Mn4Co3Ni (space group I4/mmm, #139) by r²SCAN => energy of formation -0.2 eV per atom
BaMoV2O8 (space group P-3m1, #164) by AM05 (remark: doubtful: it includes the strain energy of another functional's geometry) => energy of formation -2.5 eV per atom
Ga2B4As3Sb3 (space group P3m1, #156) by PET-OMAD-S+D3(BJ) (machine-learned potential) => energy of formation 0.2 eV per atom
Zr2PbP (space group P63/mmc) by PBEsol => energy of formation -1.0 eV per atom